Simulation summary

formula  space group  case  functional  remark  average electron effective mass [m₀]  experimental value
Cu2GeO2  C2/c  -  DFT-PBEsol  -  0.53  -
ScBN2  P3m1  -  AM05  doubtful  0.94  -
Pb2ZrTiO6  Pmm2  -  DFT-r2SCAN  doubtful  1.12  -
Al8Te2Se3S3  Cm  -  DFT (LDA)  -  0.47  -
VTa3O10  Pm  (001) in-plane biaxial strain of -3%  DFT-r2SCAN  -  3.33  -
cubic perovskite strontium stannate  -  under uniaxial strain of +2% in the [111] direction  DFT (LDA)  -  0.16  -
anatase hafnium oxide  -  -  DFT-PBEsol  -  0.58  -
Tl2As2SnS6  P-3  (0001) in-plane biaxial strain of -1.2%  DFT (LDA)  -  0.40  -
InAlSb2  P3m1  -1.5% biaxial strain in the (0001) plane  WC  doubtful  0.04  -
Zr2SrBaO6  Pmm2  (001) in-plane biaxial strain of -1.5%  DFT-r2SCAN  doubtful  0.70  -
MoVNbO8  Cm  under uniaxial strain of +1% in the [001] direction  DFT-r2SCAN  -  1.26  -
Ga2PCl  R3m  -  rev-vdW-DF2  -  0.22  -
ZnMgTe2  P3m1  -  DFT-PBEsol  -  0.13  -
CdInAlO4  R3m  -0.75% biaxial strain in the (0001) plane  DFT (LDA)  -  0.23  -
HfZrO4 (HZO)  Pc  under uniaxial strain of +2.4% in the [010] direction  SCAN  doubtful  2.01  -
ScNbO4 (scandium niobate)  P-4m2  -  DFT (LDA)  doubtful  0.58  -
vacancy-ordered double perovskite cesium hexachloroplatinate  -  -  DFT-PBEsol  -  0.83  -
zinc-blende SiGe  F-43m  -  GLLB-SC  -  0.27  -
NaNbO3 (sodium niobate)  R3m  shear strain of +2.25% between the [1-100] and [11-20] directions  DFT-PBEsol  -  0.54  -
W2S3Se  -  sheet  DFT (LDA)  doubtful  0.40  -
Ti2CaBaO6  Fm-3m  (111) biaxial strain, ε∥ = +1.5%, ε⊥ = 0  r2SCAN+SOC  doubtful: the result may have an error that comes from the set-up or the analysis  0.64  -
B1 potassium bromide  -  at a pressure of 2 GPa  PBEsol+D3(BJ)  -  0.35  KBr (Fm-3m) at ambient pressure: electron mass = 0.7 m_e (polaron mass, low temperature, cyclotron resonance)
Ti3SrBa2O9  Amm2  -  DFT-r2SCAN  -  0.73  -
CuAu-ordered InAlAs2  -  -  DFT-PBEsol  -  0.05  -
Zn7S6Se  Imm2  (001) in-plane biaxial strain of -1%  DFT (LDA)  -  0.16  -
BiLaBaCl8  C2  -  vdW-DF-C09  doubtful  1.05  -
Sc2O2Se  I4/mmm  -  DFT-r2SCAN  -  3.18  -
Zn2Cd3MgTe6  P3m1  -  DFT-PBEsol  -  0.08  -
LiNaSO  P3m1  -  revPBE  -  0.62  -
Cs2SnF6 (cesium hexafluorostannate)  Fm-3m  -  DFT-PBEsol  -  0.70  -
Ti2ScKO6  Pmm2  -  PBEsol+U  -  1.49  -
β-lithium phosphate  -  under uniaxial strain of +2.4% in the [001] direction  DFT-PBE  -  0.61  -